Simulation summary

compound & system & theory & remark & result \\
\hline
amorphous SiO2 & reaction Si-O + CH3OH → Si-OCH3 + H-O of one molecule with one Si-O bond, at one 1.62 Å bond picked for a low product, with the attacked Si bonded to 4 O, and the leaving O to 2 Si at an angle of 143° to the bond, in the product & r²SCAN+rVV10 & a learned potential made the glass & Si–O distance for the scissile bond (attacked to departing atom) 3.57 angstrom; interatomic distance from the attacked Si center to the O of the reacting molecule 1.62 angstrom; distance of the transferred hydrogen atom from the molecule's oxygen atom 2.20 angstrom; distance between the leaving-group oxygen and the transferring hydrogen 0.97 angstrom \\
low-k organosilicate glass (SiCOH) with a 2:3 CH3:Si ratio (Si$_{27}$C$_{18}$O$_{45}$H$_{54}$ supercell) & reaction Si-O + NH3 → Si-NH2 + H-O of one molecule with one Si-O bond, at one 1.61 Å bond picked as typical, with the attacked Si bonded to 4 O, and the leaving O to 2 Si at an angle of 145° to the bond, in the product & r²SCAN+rVV10 & the glass is a bond-switching model & Si–O distance for the scissile bond (attacked to departing atom) 3.51 angstrom; interatomic distance from the attacked Si center to the N of the reacting molecule 1.71 angstrom; distance of the transferred hydrogen atom from the molecule's nitrogen atom 1.79 angstrom; distance between the leaving-group oxygen and the transferring hydrogen 0.99 angstrom \\